PBE gives BaCu₂P₄ (space group I4/mmm) a volume of 19.3 Å³ per atom.